With r2SCAN+U, we obtain for CeNi(BO3)2 (space group R-3) a B quadrupolar coupling magnitude of 2.66 MHz, a highest pure quadrupole resonance frequency of boron of 1.33 MHz, a principal EFG component V_zz at the O site of -5.45 ×10²¹ V/m², an O quadrupolar asymmetry parameter η_Q of 0.73, an O quadrupolar coupling magnitude of 3.37 MHz and a highest pure quadrupole resonance frequency of oxygen of 0.932 MHz.
Calculations on BaCeI2Br2 (space group C2/c) with r2SCAN+U (remark: One compound that might be among its lowest competing phases, Ba9Ce6Br34 (structure by analogy, space group I4/m, with 49 atoms in its primitive cell), went uncalculated, so the energy above the hull may be too low) yield a hull distance of 2 meV/atom.
Calculations on triclinic La₅C₂Cl₉ (space group P1̄, triclinic) with HSE06 yield a calculated smallest direct band-gap energy E_g,dir of 2.43 eV and a calculated band-gap energy (incl. SOC) of 2.41 eV.
With r2SCAN, we obtain for monoclinic Sc₃Pd₂Ga₄ (space group C2/m, monoclinic) a Sc 3d electron count per atom (filled states) of 1.8, a barycentre of the filled part of the Sc 3d band referenced to the Fermi energy of -2.05 eV, a Pd 4d electron count per atom (filled states) of 9.2, a barycentre of the filled part of the Pd 4d band referenced to the Fermi energy of -3.68 eV, a Ga 4s electron count per atom (filled states) of 1.1 and a barycentre of the filled part of the Ga 4s band referenced to the Fermi energy of -6.77 eV.
With r2SCAN, we obtain for tetragonal KGa₃ (space group I4̄m2, tetragonal) a hull distance of 0.0 meV/atom, a cohesive energy (E_coh) of 2.57 eV/atom and a mass density of 4.33 g/cm^3.
Calculations on orthorhombic AgMnIn₂Se₄ (space group Fmm2, orthorhombic) with r2SCAN+rVV10 yield a calculated E_gap of 0.00 eV.
With r2SCAN, we obtain for rhombohedral TaZn₃Ga₃ (space group R3̄m, rhombohedral) a ⟨V_Bader⟩(Ta) of 15.9 Å3, a ⟨V_Bader⟩(Zn) of 16.1 Å3 and a ⟨V_Bader⟩(Ga) of 17.4 Å3.
Calculations on the 193Ir Mössbauer spectrum of Zr3IrC (space group Cmcm) with r2SCAN yield an Ir Mössbauer isomer shift with respect to iridium metal of 2.27 mm/s.